First-principles data

[LDA+SOC] L12 ScIn3 (111), 5.1 Å thick (remark: doubtful): density of states within about 0.2 eV of the Fermi level = 0.986 states/eV per atom